{"formula": "YAlN₂", "sg": "I4₁/amd, tetragonal", "case": "at 9 GPa", "xc": "GGA-PBE", "lattice parameter a [angstrom]": 4.638, "lattice parameter c [angstrom]": 8.523, "crystallographic density D_x [g/cm^3]": 5.212, "avg. NN distance r_NN [angstrom]": 2.033, "⟨d_NN⟩ (Y site, 6-fold coordination) [angstrom]": 2.328}